DFT results

Q: What does a learned potential, on slabs that it relaxed and DFT didn't give for 2H-copper indium oxide (space group P6_3/mmc)?
A: The area-weighted surface energy of the Wulff shape (MLIP-relaxed slabs, no DFT relaxation) is 1.18 J m⁻², the Wulff area fraction of the main facet family from slabs relaxed with a machine-learning potential but not with DFT is 63 %, the flatness of the Wulff construction from slabs optimized with a machine-learned interatomic potential and not with DFT is 1, the Wulff shape elongation (MLIP-relaxed slabs, no DFT relaxation) is 1.83 and the sphericity of the equilibrium crystal shape from slabs relaxed with a machine-learning potential rather than DFT is 0.90.

Task: estimate the r2SCAN result for trigonal Ta12Nb3Hg3N7 (tantalum niobium mercury nitride) (space group P-31m).
Answer: E_f -0.83 eV/atom